DFT results

PBEsol gives atomic Cl_ads on the (111) face of Cu in Fm-3m, No. 225 (unreconstructed vicinal (332), close-packed B-type steps (triangular microfacet), terrace width 11.7 Å, one Cl per 7.6 Å of step length, Cl at a step site bound to 2 step-edge Cu) a height above the unrelaxed step edge of 1.64 Å, an offset from the unrelaxed step edge towards the lower terrace of 0.63 Å and a shortest Cl-Cu distance of 2.22 Å.